DFT results

| formula | case | functional | remark | result |
|---|---|---|---|---|
| Si(111) surface, reconstructed (2×2) with adatoms and rest atoms and initially bare, after adsorbing 3.9 HBr per square nanometre | surface area of 1.53 nm² per cell | r2SCAN+rVV10 | a rebuilt layer, which a real surface needn't reach; from a provisional projection | mean H-Si ICOHP for added H bonded to 1 Si -6.07 eV; average H–Si ICOBI of added H atoms coordinated to 1 Si 0.94 |
| aqueous [WO2(C9H6NO)(OH)2]⁻ | distorted octahedral, singlet, ligand bound by 1 phenolic O and 1 ring N; ligand, in any protonation state: 8-hydroxyquinolinate | B3LYP-D4/C-PCM with no outer waters | - | distance from the most positive H to its bonded O atom 0.969 Å; zero-point energy correction 426.7 kJ mol⁻¹; CN(W) 6 |
| short-circuited Ni(001)/PbZr0.5Ti0.5O3(001)/Ni(001) capacitor with a tetragonal P4mm film | 16 cation planes thick, ending in (Zr,Ti)O2 below and PbO above, ordered alloy, fcc Ni strained to fit the film, single domain | RPBE on r2SCAN+rVV10 geometries | not checked against measurements; an interface reacted; carriers spilled into the film in r2SCAN+rVV10, so barriers and fields reflect a pinned band edge, not the interface | average electron barrier of the two contacts, poled up minus poled down 0.73 eV |
| polar Pca2_1 ZrO2(001) slab between the (110) faces of two tungsten electrodes shorted together | 8 cation planes thick, bcc W strained to fit the film, abrupt single-domain model, polarization counted from cubic fluorite, polarized from bottom to top, with one O moved from the film's outermost layer into the electrode at the bottom interface, one per 80 Å², neutral cell, planes counted from the interface that the polarization points away from | r2SCAN+rVV10 | not checked against measurements | average cation charge from Bader analysis in cation layer 7 2.67 e; average cation charge from Bader analysis in cation layer 8 2.29 e |